DFT results

Calculations on an O atom (bonded to 3 Ga; 2.89 Å from the defect) at an O vacancy holding one H (charge +1; as H on metal; the missing O was bonded to 2 Ga and 1 Zn; nearest metals Ga at 1.7 Å, Ga at 2.2 Å, Zn at 2.7 Å, Ga at 2.9 Å and Ga at 3.5 Å) in amorphous mixed oxide of indium, gallium and zinc in the atomic proportions 1:4:1 with DFT (r2SCAN) (remark: not checked against measurements; a learned potential made the glass; without the cell's charged background, about 0.2 eV higher per unit of positive charge; with the core hole its sign may differ) yield an O 1s BE shift (initial state only) vs. mean O BE of the defect-free film of 0.59 eV and an initial-state oxygen 1s core-electron binding energy minus that of the same atom without the defect of 0.15 eV.

With r²SCAN+rVV10, we obtain for a w-AlN(0001) capacitor (Pt(111) electrodes, shorted, V = 0) (8 cation planes thick, fcc Pt strained to fit the film, abrupt single-domain model, with 1/3 N removed for each outermost cation at its top interface, polarized toward the top interface, planes counted from the interface that the polarization points away from) (remark: not checked against measurements; an electrode reconstructed) an out-of-plane polar cation–anion displacement δ_z in cation plane 7 of 0.55 angstrom.

With DFT (r2SCAN), we obtain for Na impurity in Nb₄N₃ (I4/mmm, no. 139) (element-rich limits at μ_i = μ_i(pure element) or where a vacancy formation energy reaches zero, other compounds neglected) (remark: not checked against measurements) a Nb-rich equilibrium activation enthalpy of interstitial diffusion, with its most stable site as the zero of energy of 8.59 eV and a N-rich equilibrium activation enthalpy of interstitial diffusion, with its most stable site as the zero of energy of 10.22 eV.

Calculations on a Zn atom (bonded to 4 O at 1.96 to 2.07 Å) in indium zinc oxide (amorphous, 1 In per 2 Zn) (quenched sample no. 7, free of defects) with LAK on r²SCAN geometries (remark: such values missed their lab check; a learned potential made the glass) yield a zinc-67 quadrupolar coupling C_Q of 43.9 MHz.

Calculations on a Va_Si center in ZrSiO₄ (I4₁/amd, no. 141) (total magnetic moment 1 μB for q = -3 and 0 μB for q = -4) with DD-r²SCAN (remark: one charge is never the lowest (negative U)) yield a mass-weighted lattice relaxation ΔQ between the -3 and -4 charge states of 3.24 amu^½ Å and a largest atomic displacement between the -3 and -4 charge states of 0.23 angstrom.

With BEEF-vdW on rev-vdW-DF2 geometries, we obtain for an ordered monolayer of the alkyne C14H26 (R-C≡CH → RCC* + ½ H2, R = dodecyl) on clean Rh(111) (grafting density 4.6 molecules/nm², 2 per simulation cell) (remark: not checked against measurements) a ΔE_rxn per molecule (vs uncoated surface + gas, negative if favourable) of -2.22 eV and a bare-surface work function Φ_0 of 5.36 eV.

With r²SCAN-D4//ωB97X-D3(BJ), we obtain for the reactant-side complex (gas-phase ligand exchange, HfH₃F + BH₃ → HfH₄ + BH₂F) (2S+1 = 1) (remark: not checked against measurements) a relative enthalpy at 298 K (vs. separated reactants) of -247.3 kJ/mol.

With B2GP-PLYP-D3(BJ)//ωB97X-D3(BJ), we obtain for gaseous Co(NH2)(chd) (name: amido(1,3-cyclohexadiene)cobalt) (remark: not checked against measurements; a ground state's spin is unsure; spin-contaminated; this method's vertical and adiabatic electronic energies are in an impossible order, so at least one is poor) an electron affinity at the fixed neutral geometry of 0.77 eV and an EA_ad of 0.65 eV.

Calculations on a gain peak (mostly the O-H stretch of hydrogen-bonded OH bonded to three Hf) in the infrared difference spectrum (after less before, reacting groups only, field normal to the surface, 20 cm-1 line width) of the step N-H* + HfCl4 → N-HfCl3* + HCl on aminated monoclinic-phase HfO₂(001) surface with 3.8 nm⁻² bridging NH₂ plus 3.8 nm⁻² bridging OH (1.1 nm² supercell) with r²SCAN+rVV10 (remark: not checked against measurements; the product may have lower forms) yield an IR intensity gain per cell, expressed as a single line of equal peak height of 2.5 km/mol.

With DFT (r2SCAN), we obtain for Ti diffusion along the Σ7 (321)[-111] symmetric tilt grain boundary in fcc Al (remark: this method missed its lab check) a relative stability of substitutional Ti (energy above the lowest-energy Ti state there) of 0.00 eV and a ΔE_int for Ti (interstitial or interstitialcy, relative to the most stable Ti state there) of 0.34 eV.

Calculations on a polar o-phase (Pca21) Hf₀.₅Zr₀.₅O₂ (101) film with 10 layers of metal ions and vacuum on both sides (polar c axis, layer-by-layer Hf/Zr ordering, no adsorbates) with LDA on r²SCAN+rVV10 geometries (remark: not checked against measurements; it may have no barrier to the lower form; only metastable) yield a vacuum level offset ΔE_vac (positive polar face minus negative polar face) of -2.54 eV.

Calculations on an O atom (bonded to 2 In and 1 Zn; 2.03 Å from the defect) at interstitial H (charge -1; as a hydroxyl; nearest metals Zn at 2.4 Å, In at 2.5 Å, Zn at 2.7 Å, In at 2.9 Å and In at 3.0 Å) in amorphous In-Ga-Zn oxide (In:Ga:Zn = 2:1:2) with DFT (r2SCAN) (remark: not checked against measurements; a learned potential made the glass; it may ionize in a larger cell; metals trap two of the electrons, and in HSE06 such forms are almost never as stable as charge +1; without the cell's charged background, about 0.2 eV higher per unit of positive charge; with the core hole its sign may differ) yield an O 1s BE shift (initial state only) vs. mean O BE of the defect-free film of -0.31 eV and an initial-state oxygen 1s core-electron binding energy minus that of the same atom without the defect of -0.02 eV.

With rev-vdW-DF2, we obtain for one Pd adatom on adsorbate-free wurtzite ZnO(101̄0) (remark: the same calculation in r2SCAN+rVV10 missed its lab check on metal adatoms) an E_ads (vs. isolated atom, negative = bound) of -1.958 eV.

With ωB97M-V//ωB97X-D3(BJ), we obtain for the gas-phase conversion of BBr₃ to BBr₂SiHCl₂ via silylation by SiH₂Cl₂ with release of HBr an Eckart-barrier tunneling enhancement factor at the highest saddle point at 100 °C of 1.4, an Eckart-barrier tunneling enhancement factor at the highest saddle point at 200 °C of 1.2, an Eckart-barrier tunneling enhancement factor at the highest saddle point at 300 °C of 1.1 and an Eckart-barrier tunneling enhancement factor at the highest saddle point at 400 °C of 1.1.

With PBEsol on HSE06 geometries, we obtain for Ni on Al's site in wurtzite AlN (P63mc) (charge +1, spin 1, about C3v symmetry) (remark: may be spin-contaminated) a total spin population on the Al atoms of 0.09 electrons, a total spin population on the N atoms of 0.76 electrons and a total spin population on the Ni atoms of 1.15 electrons.

Calculations on a Ga vacancy with extra H near the interface of a-HfO₂ deposited on a-InGaZnO₄ (z = 1.0 Å into amorphous InGaZnO₄, with z = 0 at interface 1) with hybrid DFT (HSE06) (remark: one site in one model; includes a wider rearrangement of the stack; the defect moves or rebonds away from this site; not checked against measurements) yield a dissociation energy for release of a free H atom, E_F = E_CBM of a-InGaZnO₄ of 4.06 eV.

With rev-vdW-DF2 + harmonic transition-state theory, we obtain for in-diffusion of O at Si/Ti-terminated C54-TiSi₂(131) (axes a < b < c, the most weakly bound atom of an adsorbed layer of 5.4 O atoms/nm² (4 per cell), with the others left on the surface, from its most stable site up to 2.15 Å deep to that 2.15 to 4.3 Å deep) (remark: not checked against measurements; metastable, as a structure with another adatom moved lies lower) a rate constant at 200 °C expressed as log₁₀(k/s⁻¹) of 3.0, a rate constant at 300 °C expressed as log₁₀(k/s⁻¹) of 4.7 and a rate constant at 400 °C expressed as log₁₀(k/s⁻¹) of 5.9.

Calculations on the reaction Ni(acac)* → Ni(CH3C(O)CHC(CH2)O)* + H* on Al-terminated NiAl(100) (acac: acetylacetonate) with r²SCAN+rVV10//rev-vdW-DF2 (remark: the same calculation in rev-vdW-DF2 missed its lab check) yield a forward activation barrier from the adsorbed reactant of 0.89 eV.

Calculations on a near-interface V_Si for HfO₂/SiO₂ on Si₀.₇₅Ge₀.₂₅(001) with the in-plane lattice constant of Si (d = 1.6 Å from interface 4 into Si₀.₇₅Ge₀.₂₅, bottom (001) face of Si₀.₇₅Ge₀.₂₅ facing SiO₂, 4-fold Si coordination) with HISS (remark: one site in one model; shallow levels aren't counted; includes a wider rearrangement of the stack) yield a charge state with minimum formation energy at the Si₀.₇₅Ge₀.₂₅ VBM of 0.00 e and a q(E_F = E_CBM), Si₀.₇₅Ge₀.₂₅ of -1 e.

Calculations on the breaking of the Nb-O bond in a cluster model of Nb₂O₅, NbO(OH)₂-ONbO(OH)₂, on reaction with OH⁻ in the aqueous phase (microsolvated by 3 additional H2O, c(etchant) = 1 mol/L, bond hydrolysis) with ωB97M-V/SMD//B3LYP-D4 (remark: this method missed its lab check; in ωB97M-V/SMD it lies below a neighboring minimum, so is no barrier from that side; includes the metal's uptake of water; the metal may hold too few waters; forms with a further bridge, which can be much lower, were left out) yield a free energy barrier to Nb–O bond breaking measured from the isolated reactants at 25 °C of -58.0 kJ/mol.

Calculations on a free-standing (001) nanofilm (thickness 2.95 nm) of NbAs (I4₁md, no. 109) (20 atomic planes, different top and bottom terminations (top: Nb), ordered array of 8.3 N adatoms per nm² on the upper surface, at 300 K, current flow in the better-conducting in-plane ⟨100⟩ direction) with PBEsol + non-self-consistent spin-orbit coupling on rescaled r²SCAN geometries (remark: not checked against measurements) yield a conductance per unit width in the ballistic limit (Fermi energy shifted by -0.2 eV) of 13.1 G₀/nm, a conductance per unit width in the ballistic limit (Fermi energy shifted by -0.1 eV) of 11.9 G₀/nm, a conductance per unit width in the ballistic limit (Fermi energy shifted by +0.1 eV) of 6.11 G₀/nm and a conductance per unit width in the ballistic limit (Fermi energy shifted by +0.2 eV) of 6.28 G₀/nm.

With hybrid DFT (HSE06), we obtain for an Y_Sn center in rutile SnO₂ (charge +1, spin 1, about C2v symmetry, nucleus: Sn with 6 O at 2.04 to 2.08 Å, 4.76 Å from the atom with the most spin, mean of 4 alike) (remark: the isotropic part lacks core polarization) an A(¹¹⁹Sn) principal value (smallest in magnitude) of 8.48 MHz, a ¹¹⁹Sn hyperfine A-tensor eigenvalue with the second-largest absolute value of 9.92 MHz and a principal ¹¹⁹Sn hyperfine coupling constant of largest magnitude of 10.0 MHz.

With r²SCAN+rVV10, we obtain for the reaction Si-O + HBr → Si-Br + H-O of one molecule with one Si-O bond in a-SiOCN (11 at.% H, Si₄₀O₄₀N₁₈C₁₀H₁₄ supercell) (one bond chosen as representative, 1.62 Å long, coordination 3 O + 1 N at the attacked Si and 2 Si at the leaving O, angle at that O 120°) (remark: barely checked against measurements; the glass is a bond-switching model; probably about 0.2 eV too low, to judge by coupled cluster on molecules; the highest of 2 saddles; the attacked bond doesn't fully break; the search may have missed a lower form) an E_TS (vs. free gas + empty glass) of 2.46 eV and an E_act with respect to the molecule's most favorable state next to the bond of 2.93 eV.

With RPBE-D3//r²SCAN+rVV10, we obtain for CO on β-Si₃N₄(0001) with 6.0 Cl and 6.0 NH per nm² (non-dissociative adsorption, θ = 0.67 nm⁻²) (remark: not checked against measurements) an E_ads (negative for stable adsorption) of -0.11 eV.